{"compound": "Ti₃TaSi₄", "space_group": "Pmmm", "system": "neutral N interstitial defect, vs. pure elements, 32 atoms/cell", "method": "r2SCAN", "defect formation enthalpy ΔHf [eV]": 0.5}
{"compound": "α-KHF₂", "space_group": "I4/mcm", "system": "neutral K monovacancy, vs. pure elements, 32 atoms/cell", "method": "MACE-MPA-0 (machine-learned potential)", "defect formation enthalpy ΔHf [eV]": 5.1}
{"compound": "AlIn₂Sc₂N₅", "space_group": "C2/m", "system": "neutral N monovacancy (next to 2 In and 4 Sc), vs. pure elements, 30 atoms/cell", "method": "r2SCAN", "defect formation enthalpy ΔHf [eV]": 3.0}
{"compound": "YNbMo4", "space_group": "F-43m", "system": "neutral Mo vacancy, 24-atom cell, from the pure elements", "method": "PBEsol", "defect formation enthalpy ΔHf [eV]": 3.1}
{"compound": "AlGa₅N₆", "space_group": "P31m", "system": "neutral N monovacancy (site 1 of 3), vs. pure elements, 36 atoms/cell", "method": "PBE", "defect formation enthalpy ΔHf [eV]": 4.0}
{"compound": "NiCo", "space_group": "R3̄m", "system": "neutral Co monovacancy, supercell of 32 atoms, under cobalt-rich conditions", "method": "PBEsol", "defect formation enthalpy ΔHf [eV]": 1.8}
{"compound": "NiTaSi", "space_group": "F4̄3m", "system": "neutral Si monovacancy, vs. pure elements, 24 atoms/cell", "method": "revPBE", "remark": "doubtful: it includes the strain energy of another functional's geometry", "defect formation enthalpy ΔHf [eV]": 1.7}
{"compound": "Ga2In3As5", "space_group": "Cm", "system": "neutral As vacancy (site 4 of 5), 40-atom cell, from the pure elements", "method": "LDA", "remark": "doubtful: it includes the strain energy of another functional's geometry", "defect formation enthalpy ΔHf [eV]": 2.7}
{"compound": "CaCl2-type GeO2", "space_group": "Pnnm", "system": "neutral O vacancy, under -1% of biaxial strain in the (100) plane, 24-atom cell, Ge-rich", "method": "LDA", "defect formation enthalpy ΔHf [eV]": 2.2}
{"compound": "CdPb₂S₂Se", "space_group": "P3̄m1", "system": "neutral Se monovacancy, vs. pure elements, 24 atoms/cell", "method": "PBE", "remark": "doubtful: it includes the strain energy of another functional's geometry", "defect formation enthalpy ΔHf [eV]": 1.7}
{"compound": "AlCd₂AgTe₄", "space_group": "Pmm2", "system": "neutral Te monovacancy (next to 2 Al and 2 Cd), vs. pure elements, 32 atoms/cell", "method": "PBE", "remark": "doubtful: it includes the strain energy of another functional's geometry", "defect formation enthalpy ΔHf [eV]": 3.2}
{"compound": "Ga₅PAs₄", "space_group": "Cm", "system": "neutral As monovacancy (site 1 of 4), vs. pure elements, 30 atoms/cell", "method": "PBEsol", "defect formation enthalpy ΔHf [eV]": 3.1}
{"compound": "Ni₃Si", "space_group": "Pm3̄m", "system": "neutral antisite Si on the Ni sublattice, supercell of 32 atoms, under silicon-rich conditions", "method": "PBEsol", "defect formation enthalpy ΔHf [eV]": -0.7}
{"compound": "AlGaNAs", "space_group": "P3m1", "system": "neutral N monovacancy (next to 1 Al and 3 Ga), vs. pure elements, 32 atoms/cell", "method": "PBE", "remark": "doubtful: it includes the strain energy of another functional's geometry", "defect formation enthalpy ΔHf [eV]": 2.7}
{"compound": "2H-AlN", "system": "neutral Al interstitial, in-plane strain: +1% biaxial, plane: (0001), cell size: 36 atoms, μ_Al at the Al-rich limit", "method": "AM05", "remark": "doubtful: it includes the strain energy of another functional's geometry", "defect formation enthalpy ΔHf [eV]": 9.7}
{"compound": "TiSc₂SiO₇", "space_group": "Cm", "system": "neutral O monovacancy (site 3 of 5), vs. pure elements, 33 atoms/cell", "method": "PBE", "defect formation enthalpy ΔHf [eV]": 5.4}